crystal, space group, functional, result
TiNi5Si, No. 123, r²SCAN, interband part of Im ε(ω) at a photon energy of 3 eV 15; interband part of Im ε(ω) at a photon energy of 5 eV 8.8
Sc2PdAl6, P-3m1, r²SCAN, interband part of Im ε(ω) at a photon energy of 0.5 eV 61; interband part of Im ε(ω) at a photon energy of 0.75 eV 45; interband part of Im ε(ω) at a photon energy of 1 eV 41; interband part of Im ε(ω) at a photon energy of 1.25 eV 39; interband part of Im ε(ω) at a photon energy of 1.5 eV 29; interband part of Im ε(ω) at a photon energy of 2 eV 22
Sr2LaMn2O7, No. 139, r2SCAN+U, interband part of Im ε(ω) at a photon energy of 0.5 eV 1.9; interband part of Im ε(ω) at a photon energy of 0.75 eV 2.0; interband part of Im ε(ω) at a photon energy of 1 eV 1.6; interband part of Im ε(ω) at a photon energy of 1.25 eV 1.3; interband part of Im ε(ω) at a photon energy of 1.5 eV 1.4; interband part of Im ε(ω) at a photon energy of 2 eV 1.5
Y3Cu2Ag, P4/mmm, r²SCAN, interband part of Im ε(ω) at a photon energy of 3 eV 5.9; interband part of Im ε(ω) at a photon energy of 5 eV 7.3